First-principles data

## Sr2SiS4 [P21/m]
r²SCAN results
high-frequency dielectric constant ε_∞ (r2SCAN): 4.37

## Rb2Tl4O7 [P-31m]
r²SCAN results
high-frequency dielectric constant ε_∞ (r2SCAN): 5.89

## silicon monoselenide (SiSe) [Cmc21]
r²SCAN results
high-frequency dielectric constant ε_∞ (r2SCAN): 7.29

## Li2CdGeS4 [Pmn21]
r²SCAN results
high-frequency dielectric constant ε_∞ (r2SCAN): 4.58

## lithium triniobate (LiNb3O8) [P21/c]
r²SCAN results
high-frequency dielectric constant ε_∞ (r2SCAN): 5.16

## Li3CuNb4O12 [P1]
r²SCAN results
high-frequency dielectric constant ε_∞ (r2SCAN): 5.81

## chalcopyrite copper aluminum disulfide [I-42d]
r²SCAN results
high-frequency dielectric constant ε_∞ (r2SCAN): 6.01

## Cd2TeSe [P-4m2]
r²SCAN results
high-frequency dielectric constant ε_∞ (r2SCAN): 7.11